Computed values

Ba5Bi2OS (P4/mmm, tetragonal) was studied in GGA-PBEsol, where its m_h* (harmonic average over directions) equals 0.164 m_e, its G_Hill equals 21.17 GPa, its polycrystalline Young's modulus (Hill) equals 53.24 GPa, its elastic modulus C11 equals 69.51 GPa and its elastic modulus C12 equals 19.25 GPa.
Within GGA-PBEsol, Rb2SnCl2I4 (C2/m, monoclinic) is found to have a m_h* (harmonic average over directions) of 0.788 m_e.
Within GGA-PBEsol, Li2SrSe2 (P-3m1, trigonal) is found to have a m_h* (harmonic average over directions) of 0.502 m_e, a G_Hill of 27.24 GPa, a polycrystalline Young's modulus (Hill) of 66.41 GPa, an elastic modulus C11 of 72.31 GPa and an elastic modulus C12 of 19.04 GPa.
Within HSE12, Fr2RbBiH2F4 (I4/mmm) is found to have a m_h* (harmonic average over directions) of 0.844 m_e and a highest zone-center phonon frequency of the computed cell of 1254 cm-1.